DFT results

[MS1] NiY2As2 (#194), Sc replacing Y (Sc_Y), 1/12 substitution (remark: doubtful: it includes the strain energy of another functional's geometry): substitution energy = 0.45 eV
[DFT (PBEsol)] Co3RuSr2Ge4 (#21), Au replacing Co (Au_Co) (site 2 of 3), 1/9 substitution (remark: doubtful: it relaxed to a cell whose proportions differ from the given one's by over 8%): substitution energy = 0.26 eV
[GAM] η-UO3, H replacing O (H_O) (site 1 of 3), 1/24 substitution (remark: doubtful: it includes the strain energy of another functional's geometry): substitution energy = 3.13 eV
[DFT (PBEsol)] AlB2-type TaB2 (P6/mmm), Se substituting for B, 1 in 16: substitution energy = 7.81 eV
[PET-OMat-S+D3(BJ) (machine-learned potential)] CdCaI4 (#12), Se replacing I (Se_I) (next to 1 Ca and 2 Cd), 1/24 substitution: substitution energy = 1.61 eV
[r2SCAN meta-GGA] filled skutterudite Pt4SrGe12, Ga replacing Ge (Ga_Ge), 1/24 substitution: substitution energy = 0.01 eV
[DFT-LDA] SnIn2Te (#122), Zn replacing In (Zn_In), 1/16 substitution (remark: doubtful: it includes the strain energy of another functional's geometry): substitution energy = 0.42 eV
[DFT (PBEsol)] Ru5Si3 (#55), Co replacing Ru (Co_Ru) (next to 7 Ru and 6 Si), 1/20 substitution: substitution energy = -0.14 eV
[r2SCAN+D3(BJ)] SnTi2NbS8 (#5), Zr replacing Ti (Zr_Ti) (site 1 of 2), 1/8 substitution: substitution energy = -0.74 eV
[r2SCAN meta-GGA] RhPd2Cu5 (Fmmm), Pt substituting for Rh, 1 in 4: substitution energy = -0.84 eV
[r2SCAN meta-GGA] CaAl4O7 (C2/c), Ge substituting for O (site 1 of 4), 1 in 28: substitution energy = 9.56 eV
[DFT (PBEsol)] trirutile-type Bi2MgO6, Re replacing Bi (Re_Bi), 1/8 substitution: substitution energy = -3.85 eV
[HSE06 hybrid DFT] ScNi2B (P3212), Fe substituting for Ni, 1 in 18 (remark: doubtful: it includes the strain energy of another functional's geometry): substitution energy = 2.28 eV
[DFT (PBEsol)] Sn2PtFeNb2 (#43), Tl replacing Sn (Tl_Sn), 1/8 substitution (remark: doubtful): substitution energy = 1.83 eV
[vdW-DF2] stannite ZnCu2SiTe4, Ru replacing Zn (Ru_Zn), 1/5 substitution (remark: doubtful: it includes the strain energy of another functional's geometry): substitution energy = 1.99 eV
[HSE06 hybrid DFT] In3GaAs4 (Pm), P substituting for As (site 4 of 4), 1 in 16 (remark: doubtful: it includes the strain energy of another functional's geometry): substitution energy = 0.05 eV